According to PBE0-D3(BJ)//ωB97X-D3(BJ), dissociative electron ionisation of an isolated Ba(OH)2 molecule into Ba(OH)⁺, neutral OH and 2 outgoing electrons (remark: not checked against measurements) has a minimum energy thermochemically required for the reaction at 0 K of 8.85 eV. At the ωB97M-V//ωB97X-D3(BJ) level, dissociative electron ionisation of an isolated GeCl3(NiPr2) molecule giving neutral GeCl2(NiPr2), Cl⁺ and 2 outgoing electrons (remark: not checked against measurements) shows a minimum energy thermochemically required for the reaction at 0 K of 16.79 eV.